Computed values

1. a-Al₂O₃ on a-SiO₂, Al atom (bonded to 4 O at 1.70 to 1.89 Å; 2.9 Å from the defect's centre; 3.2 Å into the amorphous Al2O3 from the interface) at an O vacancy with added 2 H (charge +2; 0.4 Å into the amorphous Al2O3 from the interface) in a stack: HSE06 ΔSCF (remark: atoms' shifts narrowly missed their lab check; one small model of the interface; includes a wider rearrangement of the stack; the frozen core made Al's shifts 12% off in test molecules) E_B − ⟨E_B⟩ for Al 2p (average taken inside the amorphous Al₂O₃ without the defect) 1.50 eV
2. Al₂O₃-covered Si(001), Al atom (bonded to 3 O at 1.79 to 1.81 Å and 1 Al at 2.46 Å; 1.6 Å from the defect's centre; 6.9 Å into the amorphous Al2O3 from the other interface) at an O vacancy (charge 0; 6.7 Å into the amorphous Al2O3 from the interface) in a stack: PBEsol ΔSCF on HSE06 geometries (remark: atoms' shifts narrowly missed their lab check; one small model of the interface; includes a wider rearrangement of the stack; the frozen core made Al's shifts 12% off in test molecules) E_B − ⟨E_B⟩ for Al 2p (average taken inside the amorphous Al₂O₃ without the defect) -1.16 eV, Al 2p initial-state shift with respect to the average binding energy in the interior of the amorphous Al₂O₃ without the defect -0.70 eV, total minus initial-state Al 2p BE shift, both measured from the mean line inside the amorphous Al₂O₃ with the defect absent -0.46 eV